Calculated properties

InGaZnO4 (amorphous), O atom (bonded to 2 In and 2 Zn; 3.53 Å from the defect) at interstitial H (charge -1; as a hydroxyl; nearest metals Zn at 2.3 Å, In at 2.4 Å, Zn at 2.4 Å, Zn at 2.5 Å and Zn at 2.8 Å); LAK on r2SCAN geometries (remark: such values missed their lab check; a learned potential made the glass; it may ionize in a larger cell; metals trap two of the electrons, and in HSE06 such forms are almost never as stable as charge +1; includes a lasting rearrangement of the glass); quadrupole coupling C_Q of ¹⁷O -2.64 MHz